Computed values

germanium carbide (GeC) (space group #8), Al(Ge) (site 5 of 5), 1-in-15 replacement by r²SCAN => lattice constant a 5.592 angstrom, lattice constant b 3.229 angstrom, lattice constant c 13.36 angstrom, average distance from the impurity site to the 4 nearest atoms 2.002 angstrom, atomic volume change ΔΩ/Ω_0 0.165 %
ordered Hf0.5Ti0.5Si2 (space group #22) by MACE-MPA-0 (machine-learned potential) => compression modulus 154 GPa
Hf2Zr2N3 (space group #160), C(N) (next to 3 Hf and 3 Zr), -0.8% biaxial strain in the (0001) plane (indexed on the ordered cell), 1 in 12 by r²SCAN (remark: doubtful: the average over energy may be far from the value at the Fermi level itself, and can even change the other way) => density of states N(E) averaged over approximately E_F ± 0.4 eV 0.440 states/eV per atom
dilanthanum tricarbide (La2C3) (space group #220), neutral C(i), 40-atom supercell, La-rich conditions by PBEsol (remark: doubtful: it includes the strain energy of another functional's geometry) => E_form 2.9 eV
SnGe2S5Se, 2D form by revPBE (remark: doubtful: it includes the strain energy of another functional's geometry) => alloy formation energy referenced to the corresponding Sn3S5Se and Ge3S5Se sheets 10.62 meV per atom
cubic perovskite strontium titanium oxide, neutral V(O), 40-atom cell, μ_i = μ_i(pure element) by MACE-MPA-0 (machine-learned potential) => E_form 4.8 eV
V6CdGe (space group Pm-3) by r²SCAN (remark: doubtful) => density of states N(E) averaged over approximately E_F ± 0.4 eV 1.335 states/eV per atom
CrTiCN (space group #160), W(Ti), +2% equibiaxial strain parallel to (0001), W doping level 25% by PBEsol (remark: not the ground state) => lattice constant a 3.019 angstrom, lattice constant c 14.08 angstrom, average distance from the impurity site to the 6 nearest atoms 2.126 angstrom, atomic volume change ΔΩ/Ω_0 0.682 %
NbWS4 (space group P-6m2), Ta substituting for Nb, 1 in 4 by optB88-vdW => density of states N(E) averaged over approximately E_F ± 0.4 eV 0.355 states/eV per atom
SnGeS2Se2 (space group #12), 2D form, number of layers: 1 by r2SCAN+D3(BJ) => valence band maximum below the vacuum level 6.1 eV
Zn3GeO4 (space group R3m), neutral Zn vacancy (3-fold site), 32-atom cell, from the pure elements by LDA (remark: doubtful: it includes the strain energy of another functional's geometry) => E_form 0.9 eV
CsCl-type LiAg (space group #221) by PET-OMAD-S (machine-learned potential) => polycrystalline shear modulus in the Voigt-Reuss-Hill approximation 14.49 GPa, E_VRH 39.50 GPa, highest phonon frequency at q = 0 for the cell used in the calculation 394.7 cm⁻¹, polycrystalline Poisson's ratio ν (Hill average) 0.363